Simulation summary

| formula | case | theory | remark | result |
|---|---|---|---|---|
| otherwise H-covered Si(001)-2×1, with one C atom in the nearest like top site that isn't bonded to the site | reaction Cl* + H* → HCl(g) (recombinative desorption) at the two atoms of one dimer (Si-Cl and Si-H), 2.36 nm² cell | HSE06-D3(BJ)//r2SCAN+rVV10 with a ωB97M-V cluster correction | r2SCAN+rVV10 missed its lab check on barriers; the saddle may be that of another motion | forward reaction barrier, Ea,fwd 2.84 eV; Eb,rev referenced to the adsorbed products 0.00 eV; energetic span δE, max(Ej − Ei) with state j after state i, desorption included 3.10 eV |
| Si0.5Ge0.5(100)-(2×1) slab with one H adsorbed on each atom of the surface dimers | reaction Si-H* + Ru(tmm)(CO)3 → Si-Ru(CO)3(tmm·H)* (Ru(tmm)(CO)3 = tricarbonyl(trimethylenemethane)ruthenium), surface cell area 1.22 nm² | optB88-vdW//r2SCAN+rVV10 | r2SCAN+rVV10 missed its lab check on barriers; from a constrained structure, not a true saddle; one random arrangement of the alloy | activation energy Ea referenced to the adsorbed state 1.65 eV; transition-state energy relative to the separated reactants 1.10 eV |
| biaxially strained Cl-covered Si(001)-(2×1), ε = +1.5% | reaction SiH4(g) + Cl* → H* + SiH3Cl(g) (exchange with a surface group; the two bonds swap partners) at a surface Si atom, 2.44 nm² supercell | RPBE//r2SCAN+rVV10 | not checked against measurements | Ea (relative to the adsorbed state) 1.99 eV; transition-state energy relative to the separated reactants 2.07 eV; Eb,rev referenced to the adsorbed products 1.33 eV; energetic span δE, max(Ej − Ei) with state j after state i, desorption included 2.07 eV |
| hydroxylated monoclinic ZrO2(-111), with 4.5 bridging OH per nm², carrying the product of O-H* + MoO2Cl2 → O-MoO2Cl* + HCl | reaction MoO2Cl* + H2 → MoHO2* + HCl, surface cell area 1.33 nm² | ωB97M-V//r2SCAN+rVV10 | not checked against measurements; the precursor's own reaction is doubtful | activation energy Ea referenced to the adsorbed state 1.85 eV; transition-state energy relative to the separated reactants 1.64 eV; reaction energy from the separated reactants to the adsorbed products 1.26 eV; reaction energy including product desorption, relative to the separated reactants 1.39 eV; energy of desorption of the volatile product 0.12 eV |
| amorphous SiCN:H with a hydrogen content of 21 at.% (simulation cell Si46N32C26H28) | reaction Si-N + NH3 → Si-NH2 + H-N of one molecule with one Si-N bond, typical-bond average, N = 3 | r2SCAN+rVV10 | barely checked against measurements; the glass is a bond-switching model; this glass's gap and easiest reactions may be those of defects; probably about 0.2 eV too low, to judge by coupled cluster on molecules; many such bonds gave no path; at some sites the attacked bond doesn't fully break; at some sites the search may have missed a lower form; at some sites a higher saddle may lie on the way; at some sites it includes the molecule's move from another atom, where it may react more easily | activation barrier ΔE‡ referenced to the molecule's most stable precursor state at the bond 2.12 eV |
| Ge(110) with H termination away from the reaction site | reaction AsH3(g) → AsH2* + H* (dissociative adsorption) at two bonded surface atoms (bare Ge and bare Ge), 1.36 nm² supercell | RPBE//r2SCAN+rVV10 | r2SCAN+rVV10 missed its lab check on barriers | Ea (relative to the adsorbed state) 0.69 eV; transition-state energy relative to the separated reactants 0.71 eV; reverse activation barrier Ea(rev) 1.64 eV |
| H/InN(0001), with the reaction site excluded from the H coverage | reaction Al(CH3)3(g) + NH2* → NH(Al(CH3)2)* + CH4(g) (exchange with a surface group; the two bonds swap partners) at a surface In atom, 3/4 ML H, with an H-terminated In neighbour, 1.30 nm² supercell | r2SCAN+rVV10 | not checked against measurements; other bonds change too; the surface rearranged as it relaxed | activation barrier relative to the start of the reaction pathway 1.73 eV; transition-state energy relative to the separated reactants -0.25 eV; Eb,rev referenced to the adsorbed products 1.17 eV |
| bare rutile TiO2(110) | reaction HfCl4 → HfCl3* + Cl* (dissociative adsorption), 1.15 nm² supercell | HSE06-D3(BJ)//r2SCAN+rVV10 | r2SCAN+rVV10 missed its lab check on barriers; sensitive to the slab's thickness | Ea (relative to the adsorbed state) 0.36 eV; transition-state energy relative to the separated reactants -2.16 eV; reverse activation barrier Ea(rev) 0.02 eV; Ea,overall (largest energy increase from any state to a later one) 0.36 eV |
| β-Si3N4(0001) terminated with 6.0 NH2 and 6.0 NH groups per nm² | reaction N-H* + SiMe3(OMe) → N-SiMe3* + MeOH (first ligand exchange), 1.50 nm² supercell | HSE06-D3(BJ)//r2SCAN+rVV10 | r2SCAN+rVV10 missed its lab check on barriers | Ea (relative to the adsorbed state) 1.38 eV; transition-state energy relative to the separated reactants 0.84 eV; Eb,rev referenced to the adsorbed products 1.06 eV; energetic span δE, max(Ej − Ei) with state j after state i, desorption included 1.38 eV |
| amorphous SiO2 with a surface F coverage of 4.1 nm⁻² | etch step (*O)2SiF2 + COF2(g) → (*O)SiF3 + *OCOF (COF2 breaking the Si-O back bond), cleavage of the 1.61 Å bond of the Si initially coordinated by F at 1.56 and 1.58 Å and O at 1.60 and 1.61 Å, cell area 1.45 nm² | HSE06-D3(BJ)//r2SCAN+rVV10 with a ωB97M-V cluster correction | r2SCAN+rVV10 missed its lab check on barriers; one patch of a glass that a learned potential made; one site of one small amorphous model; the surface is metastable, as it has a lower form | forward barrier from the adsorbed state 1.92 eV; transition-state energy relative to the separated reactants 1.62 eV; backward barrier 1.74 eV; overall activation barrier ΔE‡ (largest uphill difference between any state and a subsequent one) 1.92 eV |
| otherwise H-covered Si(001)-2×1, with one Sb atom in the nearest like top site that isn't bonded to the site | reaction SiHCl3(g) → SiHCl2* + Cl* (dissociative adsorption) at the two atoms of one dimer (bare Si and bare Si), no H on Sb, 2.36 nm² cell | RPBE//r2SCAN+rVV10 | r2SCAN+rVV10 missed its lab check on barriers | Ea (relative to the adsorbed state) 0.29 eV; transition-state energy relative to the separated reactants 0.42 eV; reverse activation barrier Ea(rev) 1.94 eV; Ea,overall (largest energy increase from any state to a later one) 0.42 eV |
| pristine In0.5Ga0.5As(110) surface | etch step *AsH2 + *AsH → *As + AsH3(g) (AsH3 forming from AsH2 and a neighbouring AsH; once the site has reacted with 3 HF), 1.46 nm² supercell | r2SCAN+rVV10 | not checked against measurements; a higher saddle may lie on the way; the alloy is an ordered stand-in; the initial surface may have a lower form; the saddle covers only a later part of the step | ΔE‡ 0.90 eV |